Calculated properties

crystal; symmetry; case; functional; remark; result
intermetallic LaIrSn3(100) surface; No. 107; 7.1 Å thick; hybrid DFT (HSE06); -; density of states within about 0.2 eV of the Fermi energy 0.379 states/eV per atom
Sr6RhSb2; P-62m; (10-10) surface, 22.5 Å film; DFT (PBEsol); -; density of states within about 0.2 eV of the Fermi energy 0.654 states/eV per atom
LaBr2 (lanthanum bromide); No. 160; freestanding sheet, 2 layers thick; vdW-DF-C09; -; density of states within about 0.2 eV of the Fermi energy 1.419 states/eV per atom
Y2Mo2Ge2C; C2/m; (100) surface, 4.6 Å film; DFT (LDA); -; density of states within about 0.2 eV of the Fermi energy 0.746 states/eV per atom
YPt2Ge (yttrium platinum germanide); No. 194; -; vdW-DF3-opt1; -; density of states within about 0.2 eV of the Fermi energy 0.442 states/eV per atom
Zr2RuGe2; P4/mbm; (100) surface, 6.4 Å film; hybrid DFT (HSE06); -; density of states within about 0.2 eV of the Fermi energy 0.544 states/eV per atom
intermetallic Ba2PtCuZn6(10-10) surface; No. 166; 7.6 Å thick; hybrid DFT (HSE06); -; density of states within about 0.2 eV of the Fermi energy 0.437 states/eV per atom
ordered Ta0.2Nb0.8Ru(110) surface; No. 83; 10.1 Å thick; hybrid DFT (HSE06); -; density of states within about 0.2 eV of the Fermi energy 0.415 states/eV per atom
intermetallic Pd2Bi(10-10) surface; No. 189; 6.7 Å thick; DFT (PBEsol); -; density of states within about 0.2 eV of the Fermi energy 0.587 states/eV per atom
TiV2C2 (titanium vanadium carbide); No. 166; -; DFT (r2SCAN); -; density of states within about 0.2 eV of the Fermi energy 0.330 states/eV per atom
CsRu2As2 (cesium ruthenium arsenide); No. 139; (101) face, 7.7 Å thick; DFT (r2SCAN); -; density of states within about 0.2 eV of the Fermi energy 0.695 states/eV per atom
Hf2Ni2Zn3; C2/m; -; hybrid DFT (HSE06); -; density of states within about 0.2 eV of the Fermi energy 0.410 states/eV per atom
intermetallic Au5Ag6Ga; -; (001)-oriented film, approximately 12 Å in thickness, {110}-oriented in the parent tetragonal frame, cadmium in place of the outermost silver; WC; -; density of states within about 0.2 eV of the Fermi energy 0.297 states/eV per atom
intermetallic Sr4Cu2Al3(010) surface; No. 12; 4.0 Å thick; hybrid DFT (HSE06); -; density of states within about 0.2 eV of the Fermi energy 0.653 states/eV per atom
ScZr4N5; -; (110) film, about 10 Å thick ({210} on the underlying cubic axes), with P for the outermost N; DFT (r2SCAN); -; density of states within about 0.2 eV of the Fermi energy 0.345 states/eV per atom
intermetallic Ni2Ag2In5Bi; No. 156; -; DFT (r2SCAN); -; density of states within about 0.2 eV of the Fermi energy 0.459 states/eV per atom
Hf3C2N(10-10) surface; No. 164; 11.2 Å thick; hybrid DFT (HSE06); -; density of states within about 0.2 eV of the Fermi energy 0.207 states/eV per atom
Ge9C; No. 8; -; hybrid DFT (HSE06); -; density of states within about 0.2 eV of the Fermi energy 0.017 states/eV per atom
SrMgGe3; Cmcm; -; hybrid DFT (HSE06); -; density of states within about 0.2 eV of the Fermi energy 0.272 states/eV per atom
intermetallic Ba2Au5Ga(100) surface; No. 107; 16.3 Å thick; hybrid DFT (HSE06); doubtful; density of states within about 0.2 eV of the Fermi energy 0.285 states/eV per atom
intermetallic ZrTiCoPd(110) surface; No. 99; 4.2 Å thick; hybrid DFT (HSE06); -; density of states within about 0.2 eV of the Fermi energy 0.808 states/eV per atom
WAl; P4/nmm; -; r²SCAN+SOC; -; "density of states within about 0.2 eV of the Fermi energy 0.438 states/eV per atom; ⟨vF⟩ 4.509 10⁵ m/s"
La3InSn3; C2/m; (100) surface, 11.4 Å film; DFT (r2SCAN); -; density of states within about 0.2 eV of the Fermi energy 0.748 states/eV per atom
intermetallic ScAu2Zn; No. 225; -; hybrid DFT (HSE06); -; "density of states within about 0.2 eV of the Fermi energy 0.398 states/eV per atom; ⟨vF⟩ 8.879 10⁵ m/s"
monoclinic WP2; -; -; DFT (r2SCAN); -; density of states within about 0.2 eV of the Fermi energy 0.270 states/eV per atom
intermetallic ZrAgZn2; No. 225; -; r²SCAN+SOC; -; "density of states within about 0.2 eV of the Fermi energy 0.426 states/eV per atom; ⟨vF⟩ 5.418 10⁵ m/s"
intermetallic Au4InGa2(10-11) surface; No. 166; 3.6 Å thick; DFT (PBEsol); -; density of states within about 0.2 eV of the Fermi energy 0.350 states/eV per atom
intermetallic HfTi2Ga2(100) surface; No. 127; 3.6 Å thick; rev-vdW-DF2; -; density of states within about 0.2 eV of the Fermi energy 1.450 states/eV per atom
intermetallic CaZn2GaAl(100) surface; No. 119; 8.1 Å thick; hybrid DFT (HSE06); doubtful; density of states within about 0.2 eV of the Fermi energy 0.334 states/eV per atom
intermetallic LaPdBi2; -; (101)-oriented film, roughly 8 angstroms thick, using the ordered phase's crystallographic axes, outermost bismuth atoms replaced by antimony; hybrid DFT (HSE06); -; density of states within about 0.2 eV of the Fermi energy 0.474 states/eV per atom
intermetallic PtAu3; No. 187; -; SCAN+rVV10; -; "density of states within about 0.2 eV of the Fermi energy 0.357 states/eV per atom; ⟨vF⟩ 9.614 10⁵ m/s"
Hf2VTe6 (hafnium vanadium telluride); No. 12; -; rVV10; -; "density of states within about 0.2 eV of the Fermi energy 0.553 states/eV per atom; spin polarisation in the vicinity of the Fermi level 61.04 %; maximum spin magnetic moment on a single atom 1.655 μ_B"